* La_Ta substitution in the TiN(001)/amorphous Ta2O5/TiN(001) sandwich containing 5.2 extra O per nm², d = 2.9 Å from the electrode's outermost plane, interface 1, 1 N + 6 O coordination, 8.6×10¹³ cm^-2: DFT (r2SCAN) (remark: one site in one model; includes a wider rearrangement of the stack; another form of the defect shifts it differently; only its sign was checked against measurements) electron injection barrier shift (positive = EWF increase) 0.03 eV
* bare α-Al2O3(0001), Co atom (in C11H10Co2O5; bonded to 5 C and Co, and to Al of the surface) of the adsorbed product of the step CCTBA → CO* + C11H10Co2O5* (CCTBA dissociates at its Co-C bond), coverage 0.73 per nm²: PBEsol ΔSCF on r2SCAN+rVV10 geometries (remark: its lab check passed, but had no case like this; its calibration, in a metal, may not carry over; the product may have lower forms; less sure for a transition metal in a compound) E_B(Co 2p3/2) (adsorbate-free surface E_vac = 0, calibrated to one experimental line) 785.86 eV
* GeTe (R3m), polar rhombohedral phase, tension in the [10-1-1] direction, other stresses zero: DFT (r2SCAN) energy relative to the unstrained structure at 7.5% tensile strain 12.7 meV per atom, energy relative to the unstrained structure at 8.8% tensile strain 16.0 meV per atom, energy relative to the unstrained structure at 10% tensile strain 19.3 meV per atom, energy relative to the unstrained structure at 12.5% tensile strain 25.8 meV per atom
* hexagonal La2O3, Zn_La, charge +1, spin 1, about Cs symmetry, nucleus: La with 7 O at 2.34 to 2.77 Å, 2.76 Å from the atom with the most spin: DD-PBE0 on HSE06 geometries (remark: a lower, rearranged state exists) Voronoi atomic spin population ρ -0.010 electrons
* CaF2 (Fm-3m), vacancy of F next to interstitial H, charge 0, Td symmetry: HSE06 at r2SCAN's lattice (remark: the H fills the vacancy) average H–Ca bond length over 4 bonds to the defect H 2.354 Å
* α-cristobalite SiO2(101) surface with 4.9 single silanol groups per nm², band of the bend of CH bonded to two C and Hf (mixed with the C-C stretch of CH bonded to two C and Hf; the highest in wavenumber of 6 such; 4 modes per cell) at the reacting site after the step O-H* + HfCp2Me2 → O-Hf(C5H5)2Me* + CH4, cell area 1.6 nm²: r2SCAN+rVV10 (remark: the product may have lower forms) contribution of the assigned motion to the band 55 %
* wurtzite ZnO (P63mc), Pd on Zn's site, charge 0, spin 1, about Cs symmetry, nucleus: Zn with 4 O at 1.96 to 1.98 Å, 3.16 Å from the atom with the most spin, mean of 2 alike: PBEsol on HSE06 geometries (remark: the isotropic part lacks core polarization) a_iso(⁶⁷Zn) -1.14 MHz, ⁶⁷Zn anisotropic hyperfine constant b (A∥ = a + 2b) -0.58 MHz
* Hf at the Σ13 (320)[001] symmetric tilt grain boundary in fcc Cu, one solute atom per 0.69 nm²: RPBE (remark: only its sign in r2SCAN was checked against measurements) Rice-Wang strengthening energy per solute atom (positive = strengthening, negative = embrittling), solute in its most stable site on either fracture surface 0.67 eV
* bare Ir(111), C atom (in C2H6N; bonded to 3 H and N; one of 4 alike) of the adsorbed product of the step Ti(NMe2)3* → Ti(NMe2)2* + NMe2* (earlier: Ti(NMe2)4 dissociates at its bond to NMe2), coverage 0.98 per nm²: r2SCAN on r2SCAN+rVV10 geometries (remark: the product may have lower forms) Bader effective charge of carbon in the ground state 0.37 e, net Bader charge of the core-ionized carbon atom, core-hole charge included -0.76 e, increase in the adsorbate's Bader electron population with the core hole (an overestimate of the charge transfer) 0.67, CLS_max − CLS_min for C 1s over like atoms (initial state) 0.34 eV
* a single Si adatom on bare WC(0001), ending in W: RPBE (remark: not checked against measurements) atomic adsorption energy with respect to the isolated atom (negative means binding) -4.514 eV
* YF3 surface with (010) orientation, ligand transfer F* + Sn(acac)2 → acac* + SnF(acac), which hands acac to a top Y atom (originally bonded to 8 F), 1.66 nm² surface cell: RPBE//r2SCAN+rVV10 (remark: r2SCAN+rVV10 missed its lab check on barriers; a lower path may exist) activation energy from an intermediate 0.36 eV, transition-state energy relative to the separated reactants 1.11 eV, reverse reaction barrier with the products still adsorbed 0.47 eV
* solid Pb(C12H28NP2Te2)2 (C12H28NP2Te2 has SMILES CC(C)P(=[Te])(N=P([Te-])(C(C)C)C(C)C)C(C)C), C2/c molecular crystal with 4 formula units in the primitive unit cell: rev-vdW-DF2 ⟨Pb–Te⟩ 3.114 Å, shortest intermolecular hydrogen–hydrogen contact distance 2.13 Å, shortest intermolecular C···H distance 2.70 Å, shortest intermolecular Te···H distance 3.03 Å, shortest intermolecular Pb···Te distance 3.51 Å